Calculated properties

We ran GGA-PBEsol on Ag7 In1 in Fm-3m (remark: without LO-TO splitting) and found that its highest-frequency Γ mode without LO–TO splitting is 174 cm^-1.
When MAX-phase Mo2GaC is calculated with MACE-MPA-0 (machine-learned potential), the average volume per atom is 13.3 Å^3/atom.
When Zr2N2Te in P63/mmc (-1% biaxial strain in the (0001) plane) is calculated with r2SCAN meta-GGA, the perpendicular strain ε⊥ along the (0001) normal is 0.738 %.
We ran GGA-PBEsol on Cd2Zn5Te7 in R3m and found that its average volume per atom is 29.6 Å^3/atom.